hybrid DFT (HSE06) run on KCuAu2S2 (P21/m, no. 11) finished: theoretical E_gap = 1.93 eV